Simulation summary

| Formula | Symmetry | Case | Theory | Result |
|---|---|---|---|---|
| PdNiSb | F-43m, no. 216 | lattice parameters set to AuNiSb values | MS2 | calculated energy gap 0.00 eV |
| CaGeN | P4/nmm, no. 129 | +2% strain applied along the [001] axis | MACE-MPA-0 (machine-learned potential) | elastic strain energy 4.141 meV/atom; uniaxial stress σ (positive in tension) 4.024 GPa |
| Y2Ni2Cu | Immm, no. 71 | - | HSE | θD from elastic constants 235.8 K |
| CsNdO2 | R-3m, no. 166 | - | r²SCAN | calculated energy gap 1.41 eV |